With HSE06-D3//r2SCAN+rVV10, we obtain for HNMe2 adsorbed on amorphous SiO2 with 4.1 Si-CH3 per nm² (coverage 0.69 × 10¹⁴ cm⁻², molecular state) (remark: not checked against measurements; one small patch, and a learned potential made the glass) an adsorption energy (negative if bound) of -0.55 eV.